First-principles data

[rVV10] BiSe2 (P-1): lattice constant a = 4.246 Å, lattice constant b = 5.906 Å, lattice constant c = 7.909 Å, density = 6.617 g/cm³, mean distance to the nearest neighbour = 2.677 Å
[HSE06 hybrid DFT] GaSb (R-3m), -2% uniaxial strain along [0001]: calculated smallest direct gap = 0.908 eV; vs experiment: unstrained GaSb (F-43m): band gap 0.68 eV (300 K)
[DFT (PBEsol)] TaW2CN2 (C2), at a pressure of 5 GPa: volume = 10.2 Å³/atom
[DFT (PBEsol)] Au4Te2SeS (Cm): volume = 24.0 Å³/atom
[r2SCAN meta-GGA] Al4BAs4Sb (R3m): volume = 22.4 Å³/atom
[r2SCAN meta-GGA] B6As5N (P31m): formation energy = -0.08 eV/atom
[MGGAC] TaRhCo (P63/mmc): calculated band gap = 0.00 eV
[r2SCAN meta-GGA] monoclinic Cu2SiS3, +3.6% [001] uniaxial strain (remark: doubtful): mean electronic relative permittivity = 8.221, long-wavelength refractive index (mean over directions) = 2.867
[DFT-LDA] Ti2TaAl5 (I4/mmm): formation energy = -0.35 eV/atom
[HSE06 hybrid DFT] BaSrAg4Ge2Si2 (Amm2), +4.5% biaxial strain in the (001) plane (remark: doubtful): energy relative to the unstrained cell = 25.99 meV/atom
[revTPSS] Pb2HgSn3Se6 (C2/m), -2% uniaxial strain along [010] (remark: doubtful: the gap is so narrow that the bands may be crossed or inverted): calculated smallest direct gap = 0.360 eV
[optB86b-vdW] L12 Fe3Ga (Pm-3m), ε_biax = +2% in the (001) plane: net magnetic moment = 1.72 μB/atom
[PET-OMat-S (machine-learned potential)] RbSr2TaO5 (Immm): bulk modulus = 96 GPa
[BEEF-vdW] ZrNbCN (P4/mmm): formation energy = -1.09 eV/atom
[PET-OMat-S (machine-learned potential)] Ti2ZrAl6 (P6/mmm): bulk modulus = 100 GPa
[PET-MAD-S 1.6 (machine-learned potential)] Si4GeC3 (P-43m), ε_biax = -0.8% in the (001) plane: lowest optical phonon at the zone centre (negative if imaginary) = 231.0 cm⁻¹
[DFT (PBEsol)] WIn2SbO8 (Cmmm): density of states within about 0.4 eV of the Fermi level = 0.104 states/eV per atom
[DFT (PBEsol)] ScTiAl6 (P-6m2): resistivity from phonons at 300 K (in the basal plane) = 23.31 μΩ cm, resistivity from phonons at 300 K (along c) = 29.05 μΩ cm, electron-phonon coupling constant λ = 0.295, electrons' mean free path at 300 K = 7.567 nm
[N12] B1 CdS, +0.5% [110] uniaxial strain: calculated band gap = 0.42 eV; vs experiment: unstrained CdS (wurtzite, zincblende): band gap 2.42 eV (300 K, direct)
[r2SCAN meta-GGA] ZrPdGa (P-6m2): mean Fermi velocity = 4.326 10⁵ m/s, Drude plasma energy (mean over directions) = 5.155 eV, Drude plasma energy (in the basal plane) = 3.623 eV, Drude plasma energy (along c) = 7.312 eV, resistivity times mean free path, ρλ (mean over directions) = 9.831 10⁻¹⁶ Ω m², resistivity times mean free path, ρλ (in the basal plane) = 19.35 10⁻¹⁶ Ω m²
[evGW@r²SCAN] AlBP2 (Pmn21): calculated band gap = 1.46 eV
[HSE06 hybrid DFT] CdHgZn2S4 (P-42m): mean electron effective mass = 0.16 m_e
[GAM] CsScCdBr6 (P312), at the lattice parameters of CsScCdCl6: mean electronic relative permittivity = 3.487, long-wavelength refractive index (mean over directions) = 1.867, birefringence (extraordinary less ordinary index) = -0.130
[SevenNet-l3i5 (machine-learned potential)] RhCo2Al4 (R-3m): volume = 13.8 Å³/atom
[DFT (PBEsol)] LuInO3 (Imma): formation energy = -2.50 eV/atom
[TPSS] β-Sn (I41/amd), -1.2% uniaxial strain along [100] (remark: doubtful): energy relative to the unstrained cell = -0.911 meV/atom
[TASK] SnCl3Br (Pmn21): calculated smallest direct gap = 4.275 eV
[DFT-LDA] AgAuSn2 (P4/mmm): elastic constant C33 = 118.0 GPa, elastic constant C44 = 6.32 GPa, Poisson's ratio (Hill average) = 0.478, longitudinal speed of sound in a polycrystal = 2.981 km/s, transverse speed of sound in a polycrystal = 0.616 km/s, elastic Debye temperature = 76.66 K
[r2SCAN meta-GGA] Zn2GeSiSbP3 (P1): density = 4.350 g/cm³, mean distance to the nearest neighbour = 2.336 Å, lattice constant a = 5.563 Å, lattice constant b = 5.603 Å, lattice constant c = 6.705 Å, mean distance from the Ge site to its 4 nearest neighbours = 2.415 Å
[r²SCAN-L] BaZnBiH (P3m1): formation energy = -0.67 eV/atom
[DFT-LDA] Ba2GaNbO6 (Fm-3m): calculated band gap = 3.47 eV
[HSE06 hybrid DFT] Ti4C3 (C2/m): calculated band gap = 0.00 eV